First-principles data

| Compound | Case | Theory | Remark | Result |
|---|---|---|---|---|
| SiBrCl<sub>3</sub>* → SiBrCl<sub>2</sub>* + Cl* on Si-terminated HfSi(210) (b < c < a) | - | harmonic transition-state theory on optB88-vdW//rev-vdW-DF2 | the same calculation in rev-vdW-DF2 missed its lab check on barriers | log10 of the forward rate constant in s⁻¹ (200 °C) 8.7; log10 of the forward rate constant in s⁻¹ (300 °C) 9.3; log10 of the forward rate constant in s⁻¹ (400 °C) 9.8; log10 of the backward rate constant in s⁻¹ (300 °C, per site at unit coverages) -11.4; log10 of the reaction probability per collision from the gas (300 °C) -0.5 |
| amorphous In-Ga-Zn oxide (In:Ga:Zn = 3:1:1) | O atom (bonded to 3 In and 1 Ga at 1.89 to 2.27 Å), defect-free, quenched sample 5 | LAK on r2SCAN geometries | such values missed their lab check; a learned potential made the glass; the sign means little, as η is near 1 | quadrupole coupling C_Q of ¹⁷O -3.04 MHz |
| the reaction MoBr2* + H* → MoBr* + HBr* on Si-terminated hexagonal MoSi2(10-11) | - | r2SCAN+rVV10//rev-vdW-DF2 | the same calculation in rev-vdW-DF2 missed its lab check | activation barrier from the separately adsorbed reactants 1.51 eV |
| gas-phase abstraction reaction of SiCl(CH<sub>3</sub>)<sub>3</sub> with GeH<sub>3</sub> to give Si(CH<sub>3</sub>)<sub>3</sub> and GeH<sub>3</sub>Cl | - | transition-state theory with Eckart tunneling on r2SCAN-D4//ωB97X-D3(BJ) | - | log10 of the rate constant in cm³ molecule⁻¹ s⁻¹ (100 °C, high-pressure limit) -28.1; log10 of the rate constant in cm³ molecule⁻¹ s⁻¹ (200 °C, high-pressure limit) -25.0; log10 of the rate constant in cm³ molecule⁻¹ s⁻¹ (300 °C, high-pressure limit) -22.9; log10 of the rate constant in cm³ molecule⁻¹ s⁻¹ (400 °C, high-pressure limit) -21.5 |
| amorphous indium gallium oxide with an atomic In:Ga ratio of 1:1 | O atom (neighbours Ga at 1.85 Å (which has 4 O), Ga at 1.88 Å (5 O), In at 2.21 Å (5 O); 3.9 Å from the defect) at an O vacancy (charge +2; the missing O was bonded to 2 In and 1 Ga; nearest metals In at 2.1 Å, In at 2.7 Å, Ga at 3.0 Å, Ga at 3.0 Å and Ga at 3.2 Å), 1 eV broadening, energies calibrated against the measured ZnO peak | r2SCAN with a full core hole | not checked against measurements; a learned potential made the glass; includes a lasting rearrangement of the glass | peak cross-section of the O K-edge absorption (1st of 2 peaks) 1.07 Mb; peak cross-section of the O K-edge absorption (2nd of 2 peaks) 0.93 Mb |
| bare Mo(110) | band of the rock of CH3 bonded to three Mo (mixed with the symmetric Mo-C stretch of CH3 bonded to three Mo; the lower in wavenumber of 2 such; one mode per cell) at the reacting site after the step NMe2* → NMe* + CH3* (earlier: NMe2 is adsorbed alone), 1.1 nm² cell | r2SCAN+rVV10 | such values missed their lab check in r2SCAN+rVV10; the product may have lower forms | harmonic wavenumber 467 cm-1 |
| clean Rh(111) | Cl atom (in Cl4Ta; bonded to Ta, and to Rh of the surface; one of 3 alike) of the adsorbed product of the step TaCl5 → TaCl4* + Cl*, areal coverage of 1.01 per square nanometer | r2SCAN ΔSCF on r2SCAN+rVV10 geometries | its lab check passed, but had no case like this; the product may have lower forms | core-level Cl 2p3/2 binding energy (from the Fermi level, calibrated to one measured line) 198.58 eV |
| single Cl atom inserted into amorphous Ta<sub>4</sub>N | one cell, maximum saddle on the easiest long-range path, surrounding Ta at 2.26, 2.26, 2.40, 2.44 Å, zero-point energy excluded | DFT-r2SCAN | not checked against measurements; a most stable site has a host atom moved to another place, and a lower one may have been missed; for H in metallic glasses such barriers are mostly above the measured ones; a learned potential made the glass | activation energy of diffusion 2.59 eV |
| the reaction Ni(dmap)2* → Ni(CH3N(CH3)CH2C(CH3)O)(dmap)* + H* on Al/Ni-terminated NiAl(110) precovered with 1.8 dmap per nm² | 1.64 nm² cell, dmap: 1-dimethylamino-2-propoxide | optB88-vdW//rev-vdW-DF2 | the same calculation in rev-vdW-DF2 missed its lab check on clean surfaces' barriers; the barrier may be too high, as the path starts above the reactants' lowest state; the layer rearranges into a higher form than its reference, and a lower one may exist; the search may have missed a lower arrangement of the layer; it binds differently on the clean surface | energy of the transition state less that on the clean surface, both relative to the gas 1.41 eV |
| C interstitial near the interface of SiO<sub>2</sub> on the (0001) and (000-1) faces of 4H-SiC, model 3 | C-face (000-1) 4H-SiC/a-SiO<sub>2</sub>, 0.6 Å into the SiO<sub>2</sub> from interface 2, nearest neighbours 1 C + 1 O at charge +2, 1 C + 1 H + 1 O + 1 Si at charge -2 | DFT-HSE06 | one site in one model; shallow levels aren't counted; includes a wider rearrangement of the stack | stable charge with the Fermi level at the VBM of 4H-SiC 2 e; stable charge with the Fermi level at the CBM of 4H-SiC 0.00 e |
| amorphous In-Ga oxide (In:Ga = 1:5) | O atom (neighbours Ga at 1.88 Å (which has 3 O), Ga at 1.92 Å (5 O), Ga at 1.93 Å (5 O); 2.91 Å from the defect) at an O vacancy with one H 2.8 Å away (charge -1; as H on metal; the missing O was bonded to 3 Ga; the metals nearest to the vacant site are Ga at 1.5 Å, Ga at 1.7 Å, Ga at 2.2 Å, Ga at 3.2 Å and Ga at 3.3 Å) | LAK ΔSCF on r2SCAN geometries | not checked against measurements; a learned potential made the glass; metals trap two of the electrons, and in HSE06 such forms are almost never as stable as charge +1; without the cell's charged background, about 0.2 eV higher per unit of positive charge | core-level O 1s binding-energy shift (relative to its element's mean in the defect-free film) -0.68 eV |
| bare (111) facet of bixbyite-structured In<sub>2</sub>O<sub>3</sub> | ligand transfer O* + SOF2 → O-SOF* + F*, which hands F to a top In atom (originally bonded to 5 O), 1.78 nm² slab cell | rev-vdW-DF2//r2SCAN+rVV10 | not checked against measurements; a ligand has nearly transferred in the adsorbed state | adsorption energy before reaction (negative if bound) -0.74 eV |